DFT results

Compound & System & Theory & Remark & Transition-state destabilization relative to the clean surface, both energies referenced to the gas (positive = less stable) [eV] \\
\hline
the reaction RhCl(CO)2* → RhCl(CO)* + CO* on Rh(211) precovered with 3.7 Si per nm² & 1.07 nm² cell & optB88-vdW//rev-vdW-DF2 & the same calculation in rev-vdW-DF2 missed its lab check on clean surfaces' barriers; the clean surface's value is doubtful & -0.06 \\
reaction Ru(dmbd)(CO)3* → Ru(dmbd)(CO)2* + CO* on Ru(10-15) precovered with 11.8 H per nm² & 1.69 nm² cell, dmbd: 2,3-dimethylbutadiene & RPBE//rev-vdW-DF2 & the clean surface was searched harder than the layer; it binds differently on the clean surface & 2.22 \\